DFT results

PBEsol ΔSCF on HSE06 geometries predicts that a Si atom (bonded to 1 H at 1.46 Å and 3 O at 1.62 to 1.64 Å; 3.1 Å into the amorphous SiO2 from the interface) in a stack of Si(001) with an overlayer of SiO₂ (remark: atoms' shifts narrowly missed their lab check; one small model of the interface; the frozen core made Si's shifts 12% too large in test molecules; includes this model's interface dipole) has a core-level Si 2p binding-energy shift (relative to the mean line inside the Si) of 3.08 eV, an initial-state part of the Si 2p shift (relative to the mean line inside the Si) of 0.91 eV and a final-state (screening) part of the Si 2p shift (relative to the mean line inside the Si) of 2.17 eV.